silicon (001)-2x1 passivated with hydrogen except at the sites involved, reaction GeH3C4H9(g) → GeH2C4H9* + H* (dissociative adsorption) at the two atoms of one dimer (bare Si and bare Si), 2.36 nm² supercell by transition-state theory on r2SCAN+rVV10 (remark: this method missed its lab check on barriers) -> log10 of the rate constant of crossing the barrier in s⁻¹ (from the adsorbed state, 400 °C) 10.5, log10 of the rate constant of crossing the barrier in s⁻¹ (from the adsorbed state, 600 °C) 10.9, log10 of the rate constant of crossing the barrier in s⁻¹ (from the adsorbed state, 800 °C) 11.1, log10 of the rate constant of crossing the barrier in s⁻¹ (from the adsorbed state, 1000 °C) 11.3